DFT results

compound	symmetry	method	result
TmWO₄Br	No. 2	DFT-r2SCAN	hole mass (along a) 0.38 m_e
PbThI6	P-31c	r2SCAN+rVV10	hole mass (in the ab plane) 0.72 m_e; hole mass (along c) 0.58 m_e
Y2SnF8	C2/m	DFT-r2SCAN	hole mass (along b) 1.2 m_e; hole mass (along c) 3.4 m_e
Li₂MnCrO₄	No. 15	r2SCAN+U	hole mass (at 2° from the normal to the ab plane) 1.6 m_e; hole mass (along b) 2.1 m_e